Calculated properties

Compound	Method	Static relative permittivity	H2O binding strength [kJ/mol]	ρ_calc [g/cm^3]
CHA zeolite SiO2 containing 12 –CF2– linkages	PBE-D4	3.33	19.8	1.93